Simulation summary

When near-interface N_O plus F in an a-Al2O3/a-InGaZnO4 stack (in the amorphous InGaZnO4, 6.5 Å away from interface 1) is calculated with r²SCAN (remark: one site in one model; the glass itself may hold the carrier; includes a wider rearrangement of the stack; an unsure charge correction; its depth differs with its charge; the same calculation in HSE06 missed its lab check), the +4/0 trap level above the valence band edge of amorphous InGaZnO4 is 1.42 eV and the +4/-2 trap level above the valence band edge of amorphous InGaZnO4 is 1.41 eV. We ran PBEsol on HSE06 geometries on H at an interstitial site neighboring H at an interstitial site in rutile titanium dioxide (spin-1/2 center with charge +1 and roughly C1 symmetry) (remark: this charge is never the stable one) and found that its net spin magnetization summed over all H sites is 0.00 electrons, its net spin magnetization summed over all O sites is 0.03 electrons and its net spin magnetization summed over all Ti sites is 0.97 electrons. We ran harmonic transition-state theory on r2SCAN+rVV10//rev-vdW-DF2 on silicon-assisted abstraction MoO2Cl2* + Si* → MoO2Cl* + SiCl* on Mo(110) precovered with 16.9 Si per nm² (1.12 nm² surface supercell) (remark: the same calculation in rev-vdW-DF2 missed its lab check on clean surfaces' barriers; the surface itself rearranges; the layer rearranges into a higher form than its reference, and a lower one may exist; a ligand has nearly left the adsorbed molecule) and found that its log₁₀(k_1/s⁻¹), forward step, per site with θ = 1 for each adsorbed reactant, T = 200 °C is 4.0, its log₁₀(k_1/s⁻¹), forward step, per site with θ = 1 for each adsorbed reactant, T = 300 °C is 5.5 and its log₁₀(k_1/s⁻¹), forward step, per site with θ = 1 for each adsorbed reactant, T = 400 °C is 6.5. We ran r2SCAN ΔSCF on an O atom (neighbours Ga at 1.89 Å (which has 5 O), Zn at 1.94 Å (4 O), Zn at 1.95 Å (4 O); 2.92 Å from the defect) at interstitial H (charge -1; as H on metal; nearest metals Zn at 1.6 Å, Zn at 1.7 Å, In at 2.3 Å, Ga at 3.3 Å and Zn at 3.5 Å) in low-density amorphous InGaZnO4 (5.53 g/cm³) (remark: not checked against measurements; a learned potential made the glass; usually not the lowest form at this charge; without the cell's charged background, about 0.2 eV higher per unit of positive charge) and found that its O 1s BE shift vs. mean O BE of the defect-free film is -0.38 eV. We ran scalar-relativistic r2SCAN on the copper–antimony neutral-atom pair in isolation (lowest state found, φ defined by V(r) = (Z_1Z_2e²/4πε_0r)φ(r)) (remark: not checked against measurements) and found that its screening function at an interatomic distance of 0.3 Å is 0.128, its screening function at an interatomic distance of 0.35 Å is 0.101, its screening function at an interatomic distance of 0.4 Å is 0.0806, its screening function at an interatomic distance of 0.45 Å is 0.0648, its screening function at an interatomic distance of 0.5 Å is 0.0513 and its screening function at an interatomic distance of 0.6 Å is 0.0330. We ran r2SCAN on r2SCAN+rVV10 geometries on a freestanding (110)-oriented cubic fluorite CeO2 (Fm-3m) film 8 cation layers thick (with 6 adsorbed H2O per face in a 42 Å² surface unit cell) (remark: not checked against measurements) and found that its energy relative to the bulk cubic (fluorite, Fm-3m) phase and free H2O at 0 K is -244.8 meV per cation. We ran HSE on near-interface Sn_Ga plus H in an a-SiO2/a-InGaZnO4 stack (in the amorphous InGaZnO4, 6.3 Å away from interface 1) (remark: one site in one model; an unsure charge correction; not checked against measurements) and found that its hydrogen binding energy (positive when bound, relative to the free atom) for E_F at the top of the valence band of amorphous InGaZnO4 is 5.39 eV, its energy required to remove the H atom to a free atom, with the Fermi level at midgap of amorphous InGaZnO4 is 4.08 eV and its dissociation energy for release of a free H atom, E_F = E_CBM of a-InGaZnO4 is 2.77 eV. We ran r2SCAN+rVV10 on wurtzite AlN with Be on 16.7% of the cation sites and Zr on 16.7% of the cation sites (stress-free, one quasi-random Al32Be8Zr8N48 cell) and found that its cell volume normalised by the number of cation sites is 21.39 Å^3, its ratio of lattice constants c/a is 1.548 and its mean u parameter is 0.3907. We ran rev-vdW-DF2//r2SCAN+rVV10 on the reaction SnH4(g) → SnH3* + H* (dissociative adsorption) at two neighbouring atoms of a step's edge (bare Si and bare Si) on Si(001)-(2×1):H surface with SB steps of the nonrebonded type, bare only at the reaction site (surface cell area 4.73 nm²) (remark: not checked against measurements) and found that its E_ads of the unreacted molecule (negative = bound) is -0.24 eV and its energy change on going from the separated reactants to the product is -2.58 eV. When one Mo atom on free-standing pristine graphene, at 4% biaxial tension (where it lands) is calculated with r2SCAN+rVV10, the net Bader charge of Mo is 0.34 e and the minimum Mo–C separation is 2.39 Å. When Ca-doped wurtzite GaN with 12.5% cation substitution and compensating N vacancies on 4.17% of N sites (fully relaxed, single Ga42Ca6N46 SQS) is calculated with HSE (remark: not checked against measurements), the ε_⊥^S (static, E ⊥ c) is 10.35 and the low-frequency dielectric constant for E ∥ c, clamped cell is 12.57. When ZrO2:Sr (3.12 cat%) in the monoclinic P21/c phase with compensating V_O on 1.56% of sites (on a (001) polar-phase template at +1% epitaxial strain, in its own energetically favored orientation, one Zr31SrO63 quasirandom configuration) is calculated with GGA-PBEsol (remark: not checked against measurements), the ε_r^S (static, mean) is 21.5, the static relative permittivity perpendicular to the film plane, strain held fixed, long axis along the normal and twofold axis lying in the plane is 17.8, the average ion-clamped dielectric constant ε_∞ is 5.26, the lowest principal static dielectric constant at constant strain is 17.6, the intermediate principal component of the static permittivity tensor (clamped) is 23.4 and the largest principal low-frequency dielectric constant, clamped (fixed strain) is 23.7.